{"formula": "free-standing (110) slab of tetragonal (P42/nmc) ZrO2 with 8 cation layers", "case": "indexed on a 3.6 × 3.6 × 5.2 Å cell, with 2 × (O replaced by 2 F) on each face per 26 Å² cell", "xc": "r2SCAN+rVV10", "remark": "not checked against measurements", "total energy of the corresponding bulk phase relative to the bulk m-phase (P21/c) [meV per cation]": 60.9}
{"formula": "a free-standing (001) film of 6 cation layers cut from tetragonal (P42/nmc) Hf0.5Zr0.5O2", "case": "indexed on a 3.6 × 3.6 × 5.2 Å cell, Hf and Zr in alternate planes, with 1 × (3 O replaced by 2 N) on each face per 26 Å² cell", "xc": "r2SCAN+rVV10", "remark": "not checked against measurements", "total energy of the corresponding bulk phase relative to the bulk m-phase (P21/c) [meV per cation]": 94.5}